## N1 Zr1 (Fm-3m), vacancy-mediated Ag diffusion, N-substitutional, in a pair with V_N, rich limits at Δμi = 0 or zero vacancy formation energy, whichever is reached first, without other compounds
RPBE on r²SCAN geometries results
remark: the same calculation in r2SCAN missed its lab check; diffusion in real samples may be far faster
Zr-rich activation energy for diffusion via equilibrium vacancies: 2.97 eV
N-rich activation energy for diffusion via equilibrium vacancies: 4.94 eV

## Al2 Cu1 (I4/mcm), vacancy-mediated Ru diffusion, Al-substitutional, in a pair with V_Al, rich limits at Δμi = 0 or zero vacancy formation energy, whichever is reached first, without other compounds
r²SCAN results
remark: this method missed its lab check; an upper bound; diffusion in real samples may be far faster
Cu-rich activation energy for diffusion via equilibrium vacancies: 2.15 eV
Al-rich activation energy for diffusion via equilibrium vacancies: 2.39 eV

## Zr (P6_3/mmc), vacancy-mediated Ti diffusion, replacing zirconium, with a zirconium-site vacancy as its partner
RPBE on r²SCAN geometries results
remark: the same calculation in r2SCAN missed its lab check on differences between solutes
Ea for diffusion, equilibrium cv: 2.88 eV
Ea for diffusion at constant cv: 0.83 eV

## Al1 N2 Ti1 (I4_1/amd), vacancy-mediated Ni diffusion, ordered alloy, substitutional on the N site, paired with a N vacancy
optB86b-vdW on r²SCAN geometries results
remark: the same calculation in r2SCAN missed its lab check; diffusion in real samples may be far faster
activation energy for diffusion including the vacancy formation energy relative to N2: 6.56 eV

## Al3 Sc1 (Pm-3m), vacancy-mediated Cu diffusion, Al-substitutional, in a pair with V_Al, rich limits at Δμi = 0 or zero vacancy formation energy, whichever is reached first, without other compounds
optB86b-vdW on r²SCAN geometries results
remark: the same calculation in r2SCAN missed its lab check; diffusion in real samples may be far faster
Al-rich activation energy for diffusion via equilibrium vacancies: 2.58 eV
Sc-rich activation energy for diffusion via equilibrium vacancies: 1.94 eV

## Al1 Ni1 (Pm-3m), vacancy-mediated Mn diffusion, Ni-substitutional, in a pair with V_Ni, rich limits at Δμi = 0 or zero vacancy formation energy, whichever is reached first, without other compounds
r²SCAN results
remark: this method missed its lab check; an upper bound; diffusion in real samples may be far faster
Ni-rich activation energy for diffusion via equilibrium vacancies: 3.84 eV
Al-rich activation energy for diffusion via equilibrium vacancies: 2.78 eV

## Ir1 O2 (P4_2/mnm), vacancy-mediated Al diffusion, Ir-substitutional, in a pair with V_Ir, rich limits at Δμi = 0 or zero vacancy formation energy, whichever is reached first, without other compounds
RPBE on r²SCAN geometries results
remark: the same calculation in r2SCAN missed its lab check; diffusion in real samples may be far faster
Ir-rich activation energy for diffusion via equilibrium vacancies: 6.32 eV
O-rich activation energy for diffusion via equilibrium vacancies: 4.49 eV

## Cu (Fm-3m), vacancy-mediated W diffusion, replacing copper, with a copper-site vacancy as its partner
r²SCAN results
remark: this method missed its lab check on differences between solutes
Ea for diffusion, equilibrium cv: 2.26 eV
Ea for diffusion at constant cv: 1.10 eV

## Ta (Im-3m), vacancy-mediated Ti diffusion, replacing tantalum, with a tantalum-site vacancy as its partner
RPBE on r²SCAN geometries results
remark: the same calculation in r2SCAN missed its lab check on differences between solutes
Ea for diffusion, equilibrium cv: 3.51 eV
Ea for diffusion at constant cv: 0.56 eV

## Mo1 Si2 (I4/mmm), vacancy-mediated Ni diffusion, Si-substitutional, in a pair with V_Si, rich limits at Δμi = 0 or zero vacancy formation energy, whichever is reached first, without other compounds
r²SCAN results
remark: this method missed its lab check; may not be converged with the cell's size; diffusion in real samples may be far faster
Mo-rich activation energy for diffusion via equilibrium vacancies: 2.58 eV
Si-rich activation energy for diffusion via equilibrium vacancies: 3.28 eV

## Nb4N3 (I4/mmm), Ru migration by the vacancy mechanism, on Nb's site, paired with a vacancy of Nb, rich limits set by the pure elements or spontaneous vacancies, ignoring other compounds
optB86b-vdW on r²SCAN geometries results
remark: the same calculation in r2SCAN missed its lab check; diffusion in real samples may be far faster
Nb-rich activation energy for diffusion via equilibrium vacancies: 5.06 eV
N-rich activation energy for diffusion via equilibrium vacancies: 3.05 eV

## N1 Ti2 (P4_2/mnm), vacancy-mediated Ni diffusion, Ti-substitutional, in a pair with V_Ti, rich limits at Δμi = 0 or zero vacancy formation energy, whichever is reached first, without other compounds
PBEsol on r²SCAN geometries results
remark: the same calculation in r2SCAN missed its lab check; diffusion in real samples may be far faster
Ti-rich activation energy for diffusion via equilibrium vacancies: 5.93 eV
N-rich activation energy for diffusion via equilibrium vacancies: 3.72 eV